Simulation summary

Crystal	Case	Method	Remark	Result
amorphous SiO$_2$ with 4.1 OH groups/nm²	B atom (bonded to 3 H, and to O of the surface) of intact adsorbed BH3, coverage 0.69 × 10¹⁴ cm⁻²	PBEsol ΔSCF on r2SCAN+rVV10 geometries	not checked against measurements; one small patch, and a learned potential made the glass; the surface is metastable, as it has a lower form; at best metastable, as a reacted form is lower	ΔE$_B$(B 1s) relative to B bound to 3 H in BH$_3$(g) -3.42 eV
cubic BN	B antisite on the N site, charge -2, atom: B with 4 B at 1.58 Å, part of the defect	HSE06 ΔSCF on r2SCAN geometries	such values missed their lab check, which had only other elements	B 1s core-level shift relative to the perfect crystal -10.20 eV
clean Mo(110) surface	B atom (in BCl; bonded to Cl, and to 4 Mo of the surface) of reacted BCl3 (split into BCl (on Mo) and 2 × Cl (on Mo)), coverage 0.89 × 10¹⁴ cm⁻²	PBEsol ΔSCF on r2SCAN+rVV10 geometries	not checked against measurements; other products may be lower	shift in B 1s core ionisation energy (binding energy plus adsorbate-free surface work function) relative to boron attached to 3 Cl in BCl$_3$ gas -6.39 eV
pristine NiSi(010) in the Pnma setting with b as the smallest lattice parameter	B atom (bonded to 4 H and B, and to 2 Ni of the surface) of intact adsorbed B2H6, coverage 0.89 × 10¹⁴ cm⁻²	r2SCAN ΔSCF on r2SCAN+rVV10 geometries	not checked against measurements; the thin slab distorts; the surface is metastable, as it has a lower form; at best metastable, as a reacted form is lower; a bond of the surface opens	work-function-corrected B 1s BE shift (adsorbate-free surface Φ added) relative to B bonded to 4 H and B in gas-phase B$_2$H$_6$ -1.68 eV; initial-state (IS) contribution to the B 1s core-electron binding energy (CEBE) shift from B coordinated by 4 H and one B in gaseous B$_2$H$_6$, corrected by adding the adsorbate-free substrate's work function 2.05 eV; final-state part of ΔBE(B 1s) vs. B bonded to 4 H and B in B$_2$H$_6$(g) (work function Φ of the adsorbate-free surface added) -3.73 eV
4H-SiC	B at the C position adjacent to F at an interstitial site, 4H polytype, charge 0, on the C site with 4 Si at 1.89 Å, atom: B with 1 F at 1.48 Å and 3 Si at 1.90 to 1.92 Å, part of the defect	r2SCAN ΔSCF	such values missed their lab check, which had only other elements	B 1s core-level shift with respect to B_Si in the -1 charge state -1.71 eV; initial-state B 1s binding-energy shift with respect to the B_Si defect with charge -1 -1.83 eV; final-state component of the B 1s CLS (vs. B_Si with q = -1) 0.12 eV
clean RuAl(110)	B atom (bonded to 3 F, and to 2 Ru of the surface) of intact adsorbed BF3, coverage 1.00 × 10¹⁴ cm⁻²	PBEsol ΔSCF on r2SCAN+rVV10 geometries	not checked against measurements	shift in B 1s core ionisation energy (binding energy plus adsorbate-free surface work function) relative to boron attached to 3 F in BF$_3$ gas -5.07 eV
cubic BAs	As antisite on the B site, charge 0, atom: B with 4 As at 2.05 to 2.07 Å, 3.5 Å from the defect	HSE06 ΔSCF on r2SCAN geometries	such values missed their lab check, which had only other elements	B 1s core-level shift relative to the perfect crystal 0.17 eV
Si(100)-(2×1):H with H–Si–Si–H dimers	B atom (in B2H5; bonded to 3 H and B, and to Si of the surface) of the adsorbed product of the step Si-H* + B2H6 → Si-B2H5* + H2, coverage 0.85 × 10¹⁴ cm⁻²	r2SCAN ΔSCF on r2SCAN+rVV10 geometries	not checked against measurements; the product may have lower forms; less sure, as electrons probably drifted into a level that the hole pulls down	B 1s core-level shift with respect to B bound to 4 H and another B in gaseous B$_2$H$_6$ -2.23 eV; core-hole screening contribution to the B 1s binding energy shift with respect to B bound to 4 H and another B in gaseous B$_2$H$_6$ -2.71 eV